Relaxed structures from a DFT study of Ni substituting for Al at the coincidence interface of RhAl(110) with O-terminated α-quartz SiO2(0001)

They can include metastable forms and reference structures, such as a clean host or a free molecule. Learned potentials proposed many of the starting structures, and made any amorphous part.

A periodic cell (Al60NiO72Rh61Si30, net moment 1.8 μB), relaxed in r2SCAN with the first 38 atoms held:
224
Lattice="0 8.4245 0 -14.8926 0 0 0.5693 0.2004 23.4122" pbc="T T T"
Al -10.177 3.389 0.026
Al -4.3 7.672 0.021
Rh -2.67 1.131 0.125
Al -13.15 7.569 0.123
Rh -14.691 1.071 0.217
Rh -8.863 1.084 0.192
Rh -11.723 1.167 0.22
Rh -5.828 1.233 0.186
Rh -11.788 5.259 0.218
Rh -14.634 5.407 0.199
Rh -8.808 5.444 0.193
Rh -5.75 5.397 0.224
Rh -2.781 5.425 0.198
Si -7.641 7.001 20.704
Si -2.621 7.114 20.727
Si -10.2 2.523 20.787
Si -0.187 2.791 20.788
Si -5.125 2.963 20.756
Si -12.622 6.789 20.821
O -1.437 8.027 21.31
O -3.936 3.695 21.536
O -11.61 2.44 21.59
O -14.025 6.661 21.62
O -8.972 6.839 21.62
O -6.437 7.47 21.654
O -1.427 2.673 21.831
O -6.325 2.757 21.832
O -9.073 2.814 21.922
O -14.063 3.468 21.922
O -3.625 6.866 21.979
O -11.574 7.216 22.04
Al -0.347 7.653 22.608
Al -12.498 3.417 22.828
Al -9.851 7.687 22.899
Al -3.614 3.521 23.243
Al -6.742 3.625 23.315
Al -0.682 3.595 23.274
Al -6.664 7.776 23.361
Al -1.286 1.246 2.147
Al -7.276 1.266 2.138
Al -4.254 1.274 2.085
Rh -2.768 3.346 2.115
Rh -14.691 3.37 2.132
Al -7.251 5.489 2.133
Al -1.295 5.477 2.12
Al -13.203 1.266 2.172
Al -10.226 1.255 2.176
Rh -11.706 3.352 2.187
Rh -8.717 3.38 2.162
Rh -5.756 3.377 2.159
Al -13.2 5.456 2.198
Al -10.231 5.483 2.17
Al -4.261 5.474 2.157
Rh -14.703 7.546 2.193
Rh -11.682 7.571 2.186
Rh -8.729 7.586 2.188
Rh -5.754 7.602 2.164
Rh -2.788 7.601 2.168
Al -13.2 3.37 4.222
Al -10.223 3.379 4.228
Al -7.229 3.384 4.232
Al -4.266 3.373 4.201
Al -1.28 3.372 4.188
Al -13.197 7.581 4.215
Al -7.253 7.595 4.223
Al -4.255 7.596 4.214
Al -1.298 7.58 4.228
Rh -14.688 1.263 4.258
Rh -11.704 1.271 4.288
Rh -8.73 1.293 4.283
Rh -5.754 1.278 4.257
Rh -2.78 1.284 4.254
Rh -14.695 5.478 4.279
Rh -11.705 5.487 4.288
Rh -8.724 5.485 4.281
Rh -5.754 5.499 4.272
Rh -2.775 5.472 4.251
Al -10.201 7.588 4.254
Rh -14.686 3.38 6.313
Rh -11.703 3.39 6.342
Rh -8.73 3.397 6.348
Rh -5.753 3.393 6.346
Rh -2.779 3.379 6.306
Rh -14.68 7.592 6.323
Rh -11.708 7.599 6.343
Rh -5.765 7.603 6.333
Rh -2.782 7.593 6.319
Al -13.187 1.272 6.374
Al -10.21 1.283 6.402
Al -7.237 1.282 6.391
Al -4.279 1.278 6.365
Al -1.285 1.269 6.362
Al -13.199 5.49 6.392
Al -10.214 5.492 6.396
Al -7.239 5.499 6.398
Al -4.259 5.488 6.379
Al -1.293 5.488 6.389
Rh -8.72 7.607 6.354
Rh -14.657 1.265 8.411
Rh -11.696 1.294 8.442
Rh -2.785 1.253 8.39
Al -13.204 3.386 8.432
Al -7.255 3.39 8.444
Al -1.283 3.376 8.384
Rh -14.673 5.499 8.444
Rh -2.791 5.495 8.422
Al -10.235 7.604 8.447
Al -4.329 7.592 8.432
Al -1.232 7.595 8.435
Rh -8.721 1.28 8.46
Rh -5.755 1.276 8.459
Al -10.214 3.393 8.486
Al -4.263 3.386 8.45
Rh -11.703 5.483 8.458
Rh -8.721 5.518 8.451
Rh -5.757 5.506 8.474
Al -13.2 7.595 8.473
Al -7.22 7.619 8.525
Rh 0.139 3.383 10.331
Rh -2.768 7.537 10.336
Rh -11.762 3.304 10.407
Rh -5.744 3.318 10.422
Rh -8.71 3.353 10.401
Rh -2.777 3.417 10.378
Rh -8.782 7.547 10.409
Rh -11.734 7.558 10.395
Rh 0.208 7.521 10.478
Rh -1.336 1.263 10.632
Rh -5.699 7.603 10.554
Al -4.113 1.249 10.687
Al -13.293 1.267 10.739
Al -10.255 1.33 10.695
Ni -1.3 5.451 10.719
Al -7.254 5.581 10.66
Al -13.266 5.464 10.778
Al -10.189 5.474 10.769
Al -7.177 1.27 10.914
Al -4.187 5.528 10.882
O -9.832 0.322 12.117
O -12.65 4.505 12.176
O -7.062 4.654 12.18
O -4.086 1.403 12.537
O -13.304 1.495 12.472
O -10.378 5.667 12.509
Al -1.746 7.387 12.531
O -7.569 1.453 12.638
Al -4.012 3.232 12.655
O -4.563 5.079 12.677
O -1.385 5.651 12.732
O -5.459 7.588 12.796
O -0.209 8.066 12.927
Si -8.752 0.591 13.32
Si -11.486 4.806 13.296
Si -6.04 4.821 13.404
Si -4.487 0.159 13.521
O -2.522 3.346 13.492
Si -13.944 0.559 13.595
O -10.75 3.486 13.89
Si -1.617 4.581 13.922
O -8.151 7.636 13.917
O -5.437 3.332 13.985
O -2.985 7.785 13.966
O -12.77 8.052 14.218
O -0.231 3.985 14.498
O -9.536 1.288 14.556
O -12.206 5.509 14.561
O -6.767 5.516 14.657
O 0.26 1.376 14.81
O -4.918 0.928 14.89
Si -10.29 2.583 15.14
O -2.349 5.451 15.098
Si -7.708 6.763 15.181
Si -12.647 6.865 15.298
Si -5.349 2.406 15.38
Si -2.782 6.948 15.45
Si -0.179 2.736 15.531
O -11.608 2.214 16.004
O -6.801 2.404 16.021
O -9.055 6.333 15.979
O -14.082 6.696 16.028
O -4.215 6.953 16.131
O -1.636 2.535 16.195
O -9.256 3.303 16.172
O -4.231 3.055 16.338
O -6.779 7.545 16.25
O -1.636 7.646 16.336
O -11.543 7.204 16.419
O -14.018 3.108 16.684
Si -7.916 3.014 17.025
Si -10.089 6.965 17.061
Si -0.263 7.207 17.11
Si -5.441 7.34 17.123
Si -12.528 2.802 17.191
Si -2.844 2.915 17.183
O -7.395 4.405 17.64
O -9.601 8.408 17.588
O -11.948 4.182 17.784
O -5.14 0.315 17.866
O 0.27 8.49 17.937
O -2.534 4.297 17.964
O -0.537 5.993 18.13
O -8.113 1.982 18.245
O -5.56 6.142 18.189
O -2.981 1.737 18.271
O -12.59 1.711 18.379
O -10.195 6.001 18.363
Si -8.858 0.682 18.834
Si -6.462 4.969 18.832
Si -13.621 0.678 19.05
Si -4.045 0.754 18.98
Si -11.112 4.839 18.992
Si -1.428 4.936 18.958
O -5.542 3.789 19.421
O -0.461 3.775 19.546
O -3.301 7.839 19.458
O -7.823 8.074 19.498
O -10.197 3.736 19.715
O -12.723 7.94 19.711
O -9.899 1.147 19.992
O -7.358 5.558 20.029
O -12.136 5.431 20.113
O 0.429 1.426 20.211
O -4.721 1.478 20.237
O -2.116 5.671 20.203

A periodic cell (Al60NiO72Rh61Si30, net moment 1.8 μB), relaxed in r2SCAN with the first 38 atoms held:
224
Lattice="0 8.4245 0 -14.8926 0 0 0.5693 0.2004 23.4122" pbc="T T T"
Al -10.177 3.389 0.026
Al -4.3 7.672 0.021
Rh -2.67 1.131 0.125
Al -13.15 7.569 0.123
Rh -14.691 1.071 0.217
Rh -8.863 1.084 0.192
Rh -11.723 1.167 0.22
Rh -5.828 1.233 0.186
Rh -11.788 5.259 0.218
Rh -14.634 5.407 0.199
Rh -8.808 5.444 0.193
Rh -5.75 5.397 0.224
Rh -2.781 5.425 0.198
Si -7.641 7.001 20.704
Si -2.621 7.114 20.727
Si -10.2 2.523 20.787
Si -0.187 2.791 20.788
Si -5.125 2.963 20.756
Si -12.622 6.789 20.821
O -1.437 8.027 21.31
O -3.936 3.695 21.536
O -11.61 2.44 21.59
O -14.025 6.661 21.62
O -8.972 6.839 21.62
O -6.437 7.47 21.654
O -1.427 2.673 21.831
O -6.325 2.757 21.832
O -9.073 2.814 21.922
O -14.063 3.468 21.922
O -3.625 6.866 21.979
O -11.574 7.216 22.04
Al -0.347 7.653 22.608
Al -12.498 3.417 22.828
Al -9.851 7.687 22.899
Al -3.614 3.521 23.243
Al -6.742 3.625 23.315
Al -0.682 3.595 23.274
Al -6.664 7.776 23.361
Al -1.285 1.242 2.146
Al -7.276 1.262 2.138
Al -4.254 1.271 2.084
Rh -2.767 3.342 2.113
Rh -14.689 3.367 2.132
Al -7.252 5.486 2.132
Al -1.295 5.473 2.119
Al -13.202 1.262 2.173
Al -10.226 1.252 2.177
Rh -11.706 3.349 2.187
Rh -8.717 3.377 2.161
Rh -5.756 3.373 2.157
Al -13.198 5.452 2.198
Al -10.23 5.48 2.17
Al -4.261 5.47 2.156
Rh -14.702 7.543 2.193
Rh -11.682 7.568 2.186
Rh -8.729 7.583 2.188
Rh -5.754 7.598 2.162
Rh -2.787 7.598 2.166
Al -13.198 3.364 4.223
Al -10.223 3.374 4.229
Al -7.23 3.379 4.229
Al -4.265 3.367 4.197
Al -1.279 3.367 4.186
Rh -2.774 5.467 4.246
Al -13.196 7.576 4.217
Al -7.252 7.59 4.222
Al -4.254 7.591 4.212
Al -1.296 7.574 4.228
Rh -14.687 1.257 4.26
Rh -11.704 1.266 4.29
Rh -8.729 1.288 4.282
Rh -5.754 1.272 4.253
Rh -2.777 1.277 4.252
Rh -14.694 5.472 4.278
Rh -11.703 5.481 4.288
Rh -8.724 5.481 4.281
Rh -5.754 5.493 4.269
Al -10.202 7.584 4.255
Rh -14.684 3.372 6.314
Rh -11.702 3.383 6.344
Rh -8.73 3.391 6.346
Rh -5.752 3.383 6.335
Rh -2.777 3.371 6.302
Rh -14.679 7.584 6.328
Rh -11.708 7.592 6.346
Rh -5.761 7.596 6.328
Rh -2.779 7.584 6.317
Al -13.19 1.264 6.38
Al -10.209 1.275 6.403
Al -7.235 1.274 6.389
Al -4.276 1.269 6.364
Al -1.285 1.26 6.359
Al -13.194 5.482 6.389
Al -10.211 5.485 6.398
Al -7.236 5.492 6.398
Al -4.259 5.482 6.375
Al -1.295 5.48 6.377
Rh -8.719 7.6 6.354
Rh -2.777 1.244 8.39
Rh -14.662 1.251 8.428
Rh -11.697 1.285 8.442
Rh -5.748 1.266 8.446
Al -13.204 3.379 8.432
Al -7.253 3.378 8.44
Al -4.271 3.391 8.434
Al -1.278 3.351 8.379
Rh -14.681 5.491 8.425
Rh -2.785 5.481 8.42
Al -10.232 7.595 8.447
Al -4.321 7.567 8.435
Al -1.24 7.599 8.444
Rh -8.721 1.273 8.459
Al -10.208 3.385 8.489
Rh -11.703 5.473 8.461
Rh -8.717 5.51 8.454
Rh -5.764 5.497 8.465
Al -13.204 7.582 8.48
Al -7.214 7.616 8.524
Rh 0.135 3.421 10.344
Rh -11.762 3.284 10.405
Rh -8.701 3.344 10.406
Rh -5.738 3.287 10.409
Rh -2.771 3.388 10.354
Rh -8.778 7.537 10.407
Rh -2.751 7.51 10.35
Rh -11.735 7.554 10.398
Rh 0.193 7.438 10.505
Rh -5.683 7.65 10.547
Al -13.296 1.239 10.712
Al -4.103 1.243 10.703
Rh -1.349 1.246 10.669
Al -10.243 1.322 10.692
Al -7.196 5.588 10.654
Al -13.198 5.449 10.766
Al -1.376 5.41 10.81
Al -10.171 5.462 10.765
Ni -4.222 5.456 10.776
Al -7.177 1.257 10.916
O -9.838 0.314 12.118
O -12.626 4.49 12.181
O -7.089 4.649 12.169
O -13.389 1.498 12.437
O -4.087 1.444 12.548
O -10.361 5.67 12.504
O -7.583 1.458 12.634
Al -1.769 7.472 12.562
Al -4.024 3.289 12.663
O -4.589 5.064 12.717
O -1.436 5.658 12.682
O -5.449 7.619 12.765
O -0.193 8.001 13.005
Si -8.761 0.595 13.322
Si -11.472 4.824 13.3
Si -6.064 4.806 13.399
Si -4.503 0.191 13.516
O -2.529 3.365 13.504
Si -13.956 0.571 13.606
O -10.747 3.513 13.919
Si -1.634 4.604 13.924
O -8.153 7.647 13.923
O -5.487 3.309 13.994
O -2.993 7.826 13.978
O -12.746 8.121 14.243
O -0.236 4.027 14.486
O -12.209 5.561 14.536
O -9.547 1.296 14.554
O -6.797 5.51 14.649
O 0.24 1.414 14.797
O -4.941 0.924 14.899
O -2.335 5.501 15.083
Si -10.293 2.588 15.153
Si -7.721 6.759 15.182
Si -12.646 6.904 15.296
Si -5.372 2.404 15.386
Si -0.185 2.774 15.522
Si -2.791 6.985 15.458
O -11.616 2.213 16.009
O -9.075 6.337 15.975
O -14.092 6.73 16.008
O -6.812 2.386 16.052
O -4.222 6.959 16.138
O -1.641 2.575 16.189
O -9.263 3.297 16.194
O -4.242 3.059 16.332
O -6.792 7.532 16.259
O -1.646 7.674 16.349
O -11.555 7.211 16.438
O -14.018 3.136 16.671
Si -7.922 3.013 17.045
Si -10.096 6.972 17.067
Si -0.269 7.215 17.107
Si -5.451 7.339 17.129
Si -12.535 2.811 17.19
Si -2.857 2.923 17.18
O -7.399 4.409 17.645
O -9.601 8.414 17.59
O -11.947 4.188 17.783
O -5.151 0.314 17.872
O 0.264 8.486 17.949
O -2.552 4.298 17.973
O -0.543 5.982 18.105
O -5.559 6.142 18.195
O -2.985 1.73 18.254
O -8.12 1.991 18.273
O -12.608 1.721 18.377
O -10.195 6.007 18.369
Si -8.862 0.682 18.842
Si -6.462 4.969 18.836
Si -4.047 0.753 18.977
Si -11.111 4.841 18.993
Si -1.431 4.934 18.953
Si -13.623 0.679 19.055
O -5.543 3.787 19.421
O -0.464 3.771 19.542
O -3.3 7.839 19.457
O -7.826 8.072 19.498
O -10.198 3.735 19.713
O -12.719 7.942 19.712
O -9.906 1.141 19.999
O -7.357 5.556 20.034
O -12.138 5.431 20.113
O 0.429 1.423 20.219
O -4.714 1.48 20.236
O -2.107 5.676 20.201

A periodic cell (Al60NiO72Rh61Si30, net moment 2.1 μB), relaxed in r2SCAN with the first 38 atoms held:
224
Lattice="0 8.4245 0 -14.8926 0 0 0.5693 0.2004 23.4122" pbc="T T T"
Al -10.177 3.389 0.026
Al -4.3 7.672 0.021
Rh -2.67 1.131 0.125
Al -13.15 7.569 0.123
Rh -14.691 1.071 0.217
Rh -8.863 1.084 0.192
Rh -11.723 1.167 0.22
Rh -5.828 1.233 0.186
Rh -11.788 5.259 0.218
Rh -14.634 5.407 0.199
Rh -8.808 5.444 0.193
Rh -5.75 5.397 0.224
Rh -2.781 5.425 0.198
Si -7.641 7.001 20.704
Si -2.621 7.114 20.727
Si -10.2 2.523 20.787
Si -0.187 2.791 20.788
Si -5.125 2.963 20.756
Si -12.622 6.789 20.821
O -1.437 8.027 21.31
O -3.936 3.695 21.536
O -11.61 2.44 21.59
O -14.025 6.661 21.62
O -8.972 6.839 21.62
O -6.437 7.47 21.654
O -1.427 2.673 21.831
O -6.325 2.757 21.832
O -9.073 2.814 21.922
O -14.063 3.468 21.922
O -3.625 6.866 21.979
O -11.574 7.216 22.04
Al -0.347 7.653 22.608
Al -12.498 3.417 22.828
Al -9.851 7.687 22.899
Al -3.614 3.521 23.243
Al -6.742 3.625 23.315
Al -0.682 3.595 23.274
Al -6.664 7.776 23.361
Al -1.287 1.243 2.147
Al -7.277 1.264 2.138
Al -4.255 1.272 2.085
Rh -2.768 3.343 2.113
Rh -14.69 3.367 2.132
Al -7.253 5.487 2.131
Al -1.295 5.475 2.119
Al -13.204 1.264 2.173
Al -10.226 1.253 2.178
Rh -11.707 3.35 2.188
Rh -8.718 3.378 2.162
Rh -5.758 3.375 2.157
Al -13.199 5.453 2.197
Al -10.231 5.482 2.17
Al -4.262 5.472 2.155
Rh -14.702 7.545 2.194
Rh -11.683 7.57 2.187
Rh -8.731 7.585 2.188
Rh -5.756 7.6 2.163
Rh -2.788 7.6 2.166
Al -13.2 3.366 4.224
Al -10.225 3.376 4.229
Al -7.232 3.381 4.23
Al -4.267 3.37 4.197
Al -1.28 3.369 4.187
Rh -2.776 5.469 4.245
Al -13.198 7.578 4.218
Al -7.254 7.593 4.223
Al -4.257 7.594 4.213
Al -1.298 7.577 4.228
Rh -14.688 1.259 4.262
Rh -11.707 1.268 4.292
Rh -8.731 1.29 4.284
Rh -5.756 1.275 4.256
Rh -2.78 1.281 4.254
Rh -14.695 5.475 4.279
Rh -11.706 5.484 4.288
Rh -8.726 5.483 4.28
Rh -5.756 5.496 4.266
Al -10.204 7.586 4.256
Rh -14.687 3.376 6.319
Rh -11.705 3.386 6.346
Rh -8.733 3.395 6.346
Rh -5.755 3.391 6.337
Rh -2.78 3.378 6.3
Rh -14.682 7.585 6.332
Rh -11.712 7.594 6.347
Rh -5.765 7.598 6.331
Rh -2.783 7.583 6.314
Al -13.194 1.267 6.385
Al -10.212 1.279 6.403
Al -7.236 1.279 6.394
Al -4.281 1.273 6.367
Al -1.288 1.262 6.357
Al -13.197 5.485 6.391
Al -10.215 5.488 6.397
Al -7.24 5.496 6.395
Al -4.264 5.486 6.372
Al -1.295 5.483 6.377
Rh -8.723 7.603 6.354
Rh -2.771 1.242 8.38
Rh -14.669 1.254 8.43
Rh -11.701 1.288 8.443
Al -13.206 3.38 8.433
Al -7.256 3.388 8.439
Al -4.266 3.362 8.431
Al -1.284 3.357 8.382
Rh -14.682 5.493 8.438
Rh -2.785 5.486 8.405
Al -10.236 7.6 8.448
Al -4.326 7.607 8.439
Al -1.242 7.595 8.446
Rh -8.728 1.279 8.457
Rh -5.764 1.272 8.458
Al -10.212 3.39 8.49
Rh -11.708 5.478 8.461
Rh -8.722 5.515 8.452
Rh -5.754 5.507 8.462
Al -13.208 7.59 8.482
Al -7.219 7.616 8.525
Rh 0.13 3.389 10.345
Rh -11.766 3.291 10.406
Rh -8.701 3.346 10.405
Rh -5.73 3.341 10.391
Rh -2.782 3.451 10.365
Rh -8.781 7.546 10.406
Rh -2.761 7.485 10.363
Rh -11.74 7.559 10.398
Rh 0.183 7.483 10.507
Rh -5.687 7.584 10.547
Ni -4.086 1.255 10.642
Al -13.285 1.246 10.726
Al -10.241 1.328 10.694
Rh -1.429 1.267 10.677
Al -7.245 5.58 10.665
Al -1.31 5.422 10.8
Al -13.213 5.458 10.759
Al -10.176 5.469 10.762
Al -7.112 1.274 10.916
Al -4.264 5.508 10.873
O -9.813 0.326 12.117
O -12.642 4.499 12.178
O -7.121 4.663 12.201
O -13.356 1.492 12.454
O -10.375 5.677 12.5
O -7.542 1.449 12.632
O -4.061 1.413 12.584
Al -4.041 3.197 12.64
Al -1.756 7.476 12.568
O -4.604 5.048 12.664
O -1.416 5.66 12.677
O -5.452 7.575 12.781
O -0.182 8.003 13.016
Si -8.733 0.599 13.318
Si -11.482 4.822 13.295
Si -6.075 4.798 13.408
Si -4.507 0.17 13.507
O -2.538 3.376 13.459
Si -13.938 0.566 13.615
O -10.748 3.51 13.904
Si -1.633 4.596 13.906
O -8.141 7.646 13.927
O -5.468 3.314 13.987
O -2.993 7.801 13.979
O -12.733 8.108 14.251
O -9.519 1.311 14.545
O -0.24 4.01 14.469
O -12.21 5.546 14.543
O -6.772 5.511 14.669
O 0.258 1.406 14.808
O -4.962 0.901 14.896
Si -10.284 2.593 15.143
O -2.343 5.48 15.073
Si -7.711 6.76 15.188
Si -12.641 6.891 15.303
Si -5.367 2.387 15.38
Si -0.177 2.771 15.518
Si -2.791 6.966 15.456
O -11.605 2.214 16.002
O -6.81 2.398 16.038
O -9.067 6.334 15.975
O -14.087 6.721 16.014
O -4.219 6.944 16.143
O -1.634 2.571 16.184
O -9.259 3.309 16.185
O -4.234 3.041 16.322
O -6.789 7.534 16.269
O -1.643 7.655 16.345
O -11.549 7.197 16.443
O -14.008 3.148 16.661
Si -7.92 3.018 17.038
Si -10.088 6.966 17.069
Si -0.267 7.208 17.109
Si -5.445 7.338 17.133
Si -12.527 2.811 17.182
Si -2.85 2.918 17.175
O -7.396 4.411 17.643
O -9.597 8.411 17.588
O -11.938 4.185 17.782
O -5.141 0.316 17.868
O 0.261 8.484 17.948
O -2.55 4.297 17.965
O -0.539 5.978 18.11
O -5.556 6.145 18.204
O -2.976 1.731 18.255
O -8.119 1.99 18.261
O -12.609 1.717 18.365
O -10.185 6.004 18.372
Si -8.859 0.683 18.838
Si -6.462 4.97 18.838
Si -4.041 0.755 18.977
Si -11.107 4.841 18.994
Si -1.434 4.932 18.952
Si -13.624 0.678 19.051
O -5.544 3.786 19.421
O -0.468 3.769 19.542
O -3.297 7.84 19.457
O -7.824 8.074 19.499
O -10.196 3.736 19.716
O -12.72 7.943 19.712
O -9.904 1.144 19.994
O -7.359 5.556 20.035
O -12.137 5.432 20.111
O 0.432 1.426 20.215
O -4.712 1.482 20.234
O -2.112 5.674 20.198

A periodic cell (Al60NiO72Rh61Si30, net moment 1.8 μB), relaxed in r2SCAN with the first 38 atoms held:
224
Lattice="0 8.4245 0 -14.8926 0 0 0.5693 0.2004 23.4122" pbc="T T T"
Al -10.177 3.389 0.026
Al -4.3 7.672 0.021
Rh -2.67 1.131 0.125
Al -13.15 7.569 0.123
Rh -14.691 1.071 0.217
Rh -8.863 1.084 0.192
Rh -11.723 1.167 0.22
Rh -5.828 1.233 0.186
Rh -11.788 5.259 0.218
Rh -14.634 5.407 0.199
Rh -8.808 5.444 0.193
Rh -5.75 5.397 0.224
Rh -2.781 5.425 0.198
Si -7.641 7.001 20.704
Si -2.621 7.114 20.727
Si -10.2 2.523 20.787
Si -0.187 2.791 20.788
Si -5.125 2.963 20.756
Si -12.622 6.789 20.821
O -1.437 8.027 21.31
O -3.936 3.695 21.536
O -11.61 2.44 21.59
O -14.025 6.661 21.62
O -8.972 6.839 21.62
O -6.437 7.47 21.654
O -1.427 2.673 21.831
O -6.325 2.757 21.832
O -9.073 2.814 21.922
O -14.063 3.468 21.922
O -3.625 6.866 21.979
O -11.574 7.216 22.04
Al -0.347 7.653 22.608
Al -12.498 3.417 22.828
Al -9.851 7.687 22.899
Al -3.614 3.521 23.243
Al -6.742 3.625 23.315
Al -0.682 3.595 23.274
Al -6.664 7.776 23.361
Al -1.285 1.24 2.147
Al -7.278 1.261 2.14
Al -4.255 1.269 2.085
Rh -2.768 3.34 2.112
Rh -14.688 3.365 2.131
Al -7.254 5.484 2.132
Al -1.294 5.471 2.119
Al -10.226 1.249 2.178
Al -13.201 1.26 2.175
Rh -11.706 3.346 2.186
Rh -8.719 3.375 2.16
Rh -5.758 3.371 2.158
Al -13.197 5.45 2.197
Al -10.231 5.479 2.17
Al -4.263 5.468 2.156
Rh -14.701 7.542 2.192
Rh -11.681 7.566 2.183
Rh -8.73 7.582 2.184
Rh -5.756 7.598 2.162
Rh -2.788 7.596 2.164
Al -13.196 3.361 4.225
Al -10.225 3.371 4.23
Al -7.234 3.376 4.231
Al -4.267 3.365 4.197
Al -1.278 3.364 4.186
Rh -2.775 5.463 4.245
Al -13.193 7.574 4.216
Al -7.256 7.588 4.223
Al -4.256 7.589 4.211
Al -1.296 7.572 4.226
Rh -14.686 1.255 4.259
Rh -11.703 1.259 4.287
Rh -8.733 1.281 4.28
Rh -5.755 1.269 4.257
Rh -2.779 1.275 4.251
Rh -14.693 5.47 4.277
Rh -11.703 5.481 4.283
Rh -8.726 5.482 4.276
Rh -5.756 5.492 4.268
Al -10.203 7.581 4.258
Rh -14.691 3.368 6.315
Rh -11.715 3.379 6.328
Rh -8.718 3.389 6.327
Rh -5.749 3.384 6.339
Rh -2.779 3.368 6.301
Rh -14.678 7.58 6.324
Rh -11.707 7.589 6.342
Rh -5.764 7.591 6.333
Rh -2.782 7.579 6.312
Al -13.184 1.261 6.386
Al -10.212 1.3 6.431
Al -7.242 1.271 6.392
Al -4.277 1.266 6.364
Al -1.284 1.255 6.354
Al -13.19 5.479 6.392
Al -10.215 5.456 6.419
Al -7.247 5.491 6.4
Al -4.264 5.479 6.368
Al -1.292 5.475 6.371
Rh -8.725 7.597 6.351
Rh -14.671 1.246 8.426
Rh -2.772 1.23 8.386
Al -1.284 3.345 8.38
Al -13.182 3.376 8.425
Al -7.277 3.381 8.427
Al -4.27 3.37 8.428
Rh -2.786 5.478 8.396
Rh 0.204 5.483 8.427
Al -10.237 7.594 8.444
Al -4.324 7.578 8.434
Al -1.231 7.59 8.431
Rh -11.709 1.277 8.46
Rh -8.714 1.267 8.466
Rh -5.749 1.263 8.455
Ni -10.214 3.376 8.458
Rh -11.71 5.474 8.464
Rh -8.723 5.507 8.462
Rh -5.752 5.497 8.472
Al -13.2 7.574 8.481
Al -7.228 7.609 8.522
Rh 0.13 3.4 10.34
Rh -2.745 7.481 10.348
Rh -11.758 3.306 10.4
Rh -8.702 3.342 10.392
Rh -5.742 3.303 10.405
Rh -2.795 3.426 10.363
Rh -11.731 7.542 10.406
Rh -8.788 7.534 10.413
Rh 0.185 7.446 10.501
Rh -5.699 7.6 10.551
Al -13.276 1.24 10.711
Al -4.094 1.226 10.688
Al -10.244 1.344 10.677
Rh -1.352 1.254 10.671
Al -7.261 5.567 10.653
Al -13.204 5.446 10.764
Al -10.187 5.429 10.752
Al -1.321 5.398 10.82
Al -7.189 1.264 10.904
Al -4.256 5.509 10.864
O -9.831 0.324 12.099
O -12.652 4.474 12.185
O -7.097 4.646 12.182
O -13.388 1.487 12.436
O -4.091 1.417 12.538
O -10.396 5.685 12.489
O -7.569 1.452 12.632
Al -4.008 3.249 12.644
Al -1.775 7.461 12.56
O -4.596 5.083 12.672
O -1.437 5.644 12.695
O -5.47 7.604 12.797
O -0.204 7.999 13.011
Si -8.759 0.597 13.311
Si -11.49 4.822 13.293
Si -6.068 4.812 13.401
Si -4.51 0.18 13.523
Si -13.959 0.563 13.605
O -2.561 3.369 13.556
O -10.744 3.52 13.91
Si -1.637 4.598 13.944
O -8.166 7.643 13.919
O -5.455 3.333 13.983
O -2.998 7.82 13.982
O -12.749 8.109 14.239
O -9.546 1.302 14.54
O -0.239 4.015 14.492
O -12.223 5.548 14.537
O -6.784 5.518 14.654
O 0.245 1.406 14.801
O -4.933 0.939 14.897
Si -10.292 2.592 15.143
O -2.327 5.508 15.1
Si -7.721 6.766 15.181
Si -12.651 6.895 15.295
Si -5.358 2.42 15.382
Si -0.182 2.764 15.529
Si -2.788 6.992 15.467
O -11.613 2.216 16.001
O -6.806 2.412 16.029
O -9.068 6.335 15.978
O -14.095 6.729 16.011
O -4.222 6.965 16.14
O -1.635 2.564 16.201
O -9.261 3.3 16.184
O -4.236 3.069 16.337
O -6.79 7.545 16.252
O -11.553 7.202 16.431
O -1.646 7.685 16.358
O -14.014 3.131 16.676
Si -7.92 3.016 17.035
Si -10.095 6.968 17.066
Si -0.268 7.22 17.111
Si -5.454 7.345 17.129
Si -12.528 2.809 17.188
Si -2.852 2.924 17.185
O -7.404 4.408 17.647
O -9.604 8.412 17.587
O -11.942 4.187 17.78
O -5.153 0.317 17.874
O 0.271 8.492 17.948
O -2.546 4.301 17.974
O -0.541 5.989 18.112
O -5.566 6.143 18.191
O -2.988 1.734 18.26
O -8.111 1.981 18.254
O -12.596 1.72 18.376
O -10.193 6.007 18.369
Si -8.86 0.681 18.836
Si -6.464 4.968 18.837
Si -4.048 0.753 18.98
Si -11.11 4.841 18.993
Si -1.428 4.937 18.956
Si -13.617 0.682 19.055
O -5.543 3.787 19.42
O -0.461 3.773 19.543
O -3.301 7.838 19.457
O -7.826 8.069 19.495
O -10.197 3.736 19.714
O -12.717 7.943 19.713
O -9.901 1.145 19.993
O -7.357 5.555 20.036
O -12.139 5.431 20.111
O 0.432 1.426 20.216
O -4.717 1.479 20.239
O -2.108 5.675 20.203
